MoAu5 in P-62m, No. 189, +1% biaxial strain parallel to (0001)
functional: r2SCAN meta-GGA
a-axis length: 4.998 angstrom
c: 4.822 angstrom
crystal density: 17.21 g/cm^3
nearest-neighbor distance averaged over all atoms: 2.832 angstrom
shortest center-to-vertex distance in the Au coordination polyhedron: 2.779 angstrom
longest Au–neighbour distance in the first coordination sphere: 2.949 angstrom

YZrTiNi9 in R3m, No. 160, -2% biaxial strain parallel to (0001)
functional: r2SCAN meta-GGA
a-axis length: 4.704 angstrom
c: 23.82 angstrom
crystal density: 8.252 g/cm^3
nearest-neighbor distance averaged over all atoms: 2.440 angstrom
shortest center-to-vertex distance in the Ti coordination polyhedron: 2.642 angstrom
longest Ti–neighbour distance in the first coordination sphere: 3.228 angstrom

ScGe2BiTe5 in P3m1, No. 156, -3% biaxial strain parallel to (0001)
functional: r2SCAN+rVV10
a-axis length: 4.104 angstrom
c: 17.62 angstrom
crystal density: 6.702 g/cm^3
nearest-neighbor distance averaged over all atoms: 2.910 angstrom
shortest center-to-vertex distance in the Bi coordination polyhedron: 2.987 angstrom
longest Bi–neighbour distance in the first coordination sphere: 3.321 angstrom

Au2HgSiS3Se in Cm, No. 8
functional: r2SCAN meta-GGA
a-axis length: 8.663 angstrom
lattice constant b: 7.678 angstrom
c: 7.135 angstrom
crystal density: 6.914 g/cm^3
nearest-neighbor distance averaged over all atoms: 2.261 angstrom
conventional-cell β: 126.2 degrees